Simulation summary

At the MS2 level, a sheet of HfTe2 (R-3m) (3 layers) shows a DOS within ~0.2 eV of EF of 0.240 states/eV per atom.